First-principles data

## diamond cubic Si [Fd-3m, no. 227], substitutional palladium
r2SCAN with HSE06 band edges results
remark: further charges may be stable
charge-state transition level (0/1−) referenced to the VBM: 1.05 eV
charge-state transition level (0/1−) under the CBM: 0.09 eV
experimental value: Si (Fd-3m): defect level above the valence band 0.34 eV (for Pd, acceptor, atomic configuration uncertain, Hall effect or DLTS), defect level below the conduction band 0.23 eV (for Pd, acceptor, -/0)

## CdI2-type HfS2, native sulfur interstitial
HSE results
remark: further charges may be stable
charge-state transition level (2+/0) referenced to the VBM: 0.16 eV
charge-state transition level (2+/0) under the CBM: 1.72 eV

## barium tetragermanate-type BaSi4O9 [P321, no. 150], terbium on the barium site, in the growth regime where the defect forms most readily
r2SCAN with HSE06 band edges results
defect formation energy E^f for a mid-gap Fermi level: 1.74 eV

## C14H18O12S2Zn [P-1, no. 2], (021) slab, top layer H (out of C2HO3), then H (out of 3 H), O, 3 H, 2 H (out of 3 H), C2O3 (out of C2HO3) and C2HO, from the bulk band edges
r2SCAN+rVV10 results
ionization potential: 5.86 eV

## ZnAgPO4 [P21/c, no. 14], (021) slab, top layer ZnO, then AgO2, from the bulk band edges
HSE results
ionization potential: 7.32 eV

## ZnO [F-43m, no. 216], nitrogen on the oxygen site
r2SCAN with HSE06 band edges results
remark: further charges may be stable
emission linewidth at 300 K for hole capture by the -1 charge state: 0.37 eV

## SnZnAg2S4 [I-42m, no. 121], antisite zinc on the tin sublattice
DD-RSH-CAM results
charge-state transition level (1−/2−) referenced to the VBM: 0.95 eV
charge-state transition level (1−/2−) under the CBM: 0.82 eV

## ZrBaO3 [Imma, no. 74], (001) slab, top layer a half-occupied layer of O, then BaZrO
r²SCAN results
scalar surface stress ½ Tr f (positive if tensile): 0.2 N/m

## Li4SeO5 [C2/c, no. 15], (001) slab, top layer Li, then O and Li
r²SCAN results
scalar surface stress ½ Tr f (positive if tensile): 0.1 N/m

## α-Ge, substitutional tellurium
HSE results
remark: shallow levels aren't counted
charge state with the lowest formation energy at every EF in the gap: 2 e

## In5RbS8 [C2/m, no. 12], antisite sulfur on the indium sublattice, most favourable growth environment for this defect, position 4i, (x, y, z) = (0.21, 0, 0.84)
r2SCAN with HSE06 band edges results
remark: further charges may be stable
defect formation energy E^f for a mid-gap Fermi level: 1.16 eV

## V2SiTe4 [P21/c]
HSE results
computed Eg (1L): 1.42 eV

## SnBe2SiAs4 [I-4, no. 82], silicon vacancy
r2SCAN with HSE06 band edges results
remark: further charges may be stable
number of singly occupied orbitals in the +1 charge state: 1
number of singly occupied orbitals in the 0 charge state: 0.00

## Ga2S3 [Imm2, no. 44], chlorine on the sulfur site, 2a site (0, 0, 0.24), most favorable growth conditions for the defect
r2SCAN with HSE06 band edges results
charge-state +1 formation energy (EF at the VB maximum): -0.61 eV
charge-state -1 formation energy (EF at the VB maximum): 3.12 eV
charge-state -2 formation energy (EF at the VB maximum): 5.74 eV
charge-state -3 formation energy (EF at the VB maximum): 8.52 eV

## wurtzite GaN, diffusion of the Zr(Ga)-V(Ga) complex, charge state -2
RPA+ on r2SCAN's orbitals results
remark: this method missed its lab check
E_mig for diffusion in three dimensions: 2.71 eV

## Cd2Hg2MgTe5 [I-4m2, no. 119], (1110) slab, top layer Cd2Hg2MgTe5, then Cd2Hg2MgTe5, from the bulk band edges
HSE results
ionization potential: 5.56 eV